DFT results

Compound  Symmetry  Method  Result
tetragonal AgBSe₂  I4̄2d, #122  r²SCAN  theoretical band gap 2.14 eV
rhombohedral CsLi₂Bi intermetallic  R3̄m, #166  r²SCAN  density 4.29 g/cm³; energy above competing phases -20 meV/atom; cohesive energy 2.15 eV/atom
DyPtAuIn  P4/nmm  GGA-PBE  volume 20.6 Å³ per atom
tetragonal strontium cobalt iron oxide (Sr₅Co₂Fe₂O₁₁)  I4/mmm, #139  r²SCAN  density 5.29 g/cm³; cohesive energy 5.26 eV/atom